First-principles data

PET-OMat-S (machine-learned potential) run on cubic NiSb₃ (Im-3), on the lattice of RhSb3 finished: lowest ω_opt(Γ) (< 0 if imaginary) = 58.29 1/cm